{"compound": "lithium barium calcium hydride (Li2BaCaH6)", "space_group": "Cm, no. 8", "method": "HSE06", "computed E_gap [eV]": 3.08}
{"compound": "LaBa2SbO6", "space_group": "R-3, no. 148", "method": "r2SCAN", "ΔH_f [eV atom⁻¹]": -2.86}